Simulation summary

optB88-vdW predicts that CuTeF₆ [Fm-3m] has a density of states within about 0.2 eV of the Fermi level of 0.267 states/eV per atom.
r2SCAN gives ZnTa2O6 [P42/mnm] (-1.5% uniaxial strain along [001]) a calculated smallest direct gap of 3.459 eV. In experiments on unstrained ZnTa2O6 (Pbcn), the band gap is 4.36 eV.
PBEsol predicts that Ga2AlPAs2 [I-4m2] (-0.8% biaxial strain in the (001) plane) (remark: without LO-TO splitting) has a highest zone-center phonon of 392 cm-1.
PET-MAD-S 1.6 (machine-learned potential) predicts that AuLiCuPSe4 [I-4] (+0.5% uniaxial strain along [001]) (remark: without LO-TO splitting) has a highest zone-center phonon of 378 cm-1.
vdW-DF-cx gives BaCu2Ga2 [I4/mmm] a volume of 20.1 Å³/atom.
r2SCAN predicts that Ba₂CuAg₃O₄ [C2/m] has a volume of 18.0 Å³/atom.
LDA predicts that rock-salt TaC [Fm-3m] (+3% uniaxial strain along [111], other dimensions held) has a calculated band gap of 0.00 eV.
r2SCAN gives ScAgSe₂ [R3m] (+3% [0001] uniaxial strain, lateral dimensions fixed) a static dielectric constant of 18.5.
r2SCAN predicts that B3 zinc oxide (-2.4% [110] uniaxial strain, lateral dimensions fixed) has a lowest optical phonon at the zone centre (negative if imaginary) of 402.9 cm⁻¹.
r²SCAN+D3(BJ) predicts that SnPt₃S₆Se₂ [P3m1] has a volume of 20.4 Å³/atom.
HSE06 predicts that CdHgZn₂Se₄ [Cm] (-1% [100] uniaxial strain) has a lattice constant a of 15.33 Å, a lattice constant b of 4.189 Å, a lattice constant c of 7.273 Å, a density of 6.069 g/cm³, a mean distance to the nearest neighbour of 2.519 Å and a shortest distance from Cd to its first shell of neighbours of 2.633 Å.
HSE06+D3 gives Li₂HfCl₆ (lithium hafnium chloride) [R-3] (-3% [11-20] uniaxial strain) a calculated band gap of 5.52 eV.
HSE12s gives TiSiC₂ [P-4m2] (-1% [001] uniaxial strain) a calculated band gap of 1.07 eV.
PET-MAD-S 1.6+D3(BJ) (machine-learned potential) gives NaTaN₂ [I-42d] a shear modulus (Hill average) of 34.15 GPa, a Young's modulus (Hill average) of 87.24 GPa, an elastic constant C11 of 116.8 GPa, an elastic constant C12 of 34.80 GPa, an elastic constant C13 of 52.69 GPa and an elastic constant C33 of 78.02 GPa.
r2SCAN gives Sr2ZnCuO4 [Amm2] a magnetic moment of 0.12 μB/atom.
LDA predicts that RhNi₂Al₃ [P4/mmm] has a calculated band gap of 0.00 eV.